DFT results

According to evGW0@r2SCAN, In3Ga5P4As4 [Cm] has a calculated band gap of 1.32 eV. According to HSE06, ordered CaAl0.25Ga0.75AsO [Cm] has a calculated band gap of 2.36 eV. At the HSE06 level, BaSI [C2/m] shows a calculated band gap of 2.57 eV. According to r2SCAN, the (010) surface of SrAgCrTe3 [P21/m] (8.4 Å film) has a calculated band gap of 0.16 eV. At the HSE06 level, K3LaF6(010) [C2/m] (10.0 Å film) shows a calculated band gap of 7.08 eV. At the optB88-vdW level, a (10-10) film of YRhZn (about 12 Å thick (on the ordered crystal's own axes)) shows a calculated band gap of 0.00 eV. According to TM, Mn2Co2Ni5 [C2/m] has a calculated band gap of 0.00 eV. According to r2SCAN, LaPd5Ag2(100) [I4/mmm] (6.2 Å film) has a calculated band gap of 0.00 eV. According to HSE06, CaMn4Ge6(100) [I-42m] (9.5 Å film) has a calculated band gap of 0.00 eV. According to HSE06, the (11-20) surface of Sc5C [R-3m] (8.1 Å film) has a calculated band gap of 0.00 eV. At the optB88-vdW level, the (10-10) surface of Sc3Rh2PdGa3 [P-62m] (18.6 Å film) shows a calculated band gap of 0.00 eV. At the HISS level, MnCo4 [I4/m] shows a calculated band gap of 0.00 eV. At the PBEsol level, a (110) film of Ca2Pd2In3 (about 8 Å thick (on the ordered crystal's own axes), with Sr for the outermost Ca) shows a calculated band gap of 0.00 eV. According to HSEsol, Co4NiAl5(110) [P4/mmm] (4.0 Å film) has a calculated band gap of 0.00 eV. At the HISS level, Ti6Bi2N(0001) [P-3m1] (9.6 Å film) shows a calculated band gap of 0.00 eV. At the r2SCAN+rVV10 level, LiMnIrO6(11-20) [P312] (5.0 Å film) shows a calculated band gap of 0.77 eV.